DFT results

Crystal & Symmetry & Case & lab value & Theory & Remark & Result \\
\hline
MnTe2 & Pa-3 & - & - & PBE & - & magnetic moment per atom 1.07 μB per atom \\
Hf2Ti2AlN3 & P-3m1 & at a pressure of 16 GPa & - & SCAN & - & DOS near EF (about ±0.4 eV) 0.247 states/eV per atom \\
Zn4S3Te & P3m1 & - & - & PBEsol & - & single-crystal elastic constant C33 131.4 GPa; single-crystal elastic constant C44 25.07 GPa; Poisson's ratio (Hill) 0.305; polycrystalline longitudinal sound velocity 4.804 km s⁻¹; shear sound speed (polycrystalline) 2.545 km s⁻¹; ΘD (elastic) 305.6 K \\
TaSn & P-3m1 & - & - & PBE & - & density ρ 10.03 g cm⁻³; average nearest-neighbor distance ⟨dNN⟩ 2.778 Å; a-axis length 4.437 Å; c 5.820 Å; mean distance d_avg of the 4 nearest atoms from the Ta site 2.860 Å \\
SnSi5C6 & P3m1 & - & - & RPBE & doubtful: it includes the strain energy of another functional's geometry & heat of formation 0.06 eV per atom \\
CoPt & Pm-3m & at the lattice parameters of CoFe & unstrained CoPt (tetragonal, P4/mmm): saturation moment per atom 1.18 μB (low temperature) & revTPSS & - & magnetic moment per atom 0.99 μB per atom \\
Ti2CN & P4/mmm & +3% biaxial strain parallel to (001) & - & PW91 & - & theoretical band gap 0.00 eV \\
NaLiSc2Hf4O12 & Pm & - & - & MS2 & doubtful: it includes the strain energy of another functional's geometry & heat of formation -3.26 eV per atom \\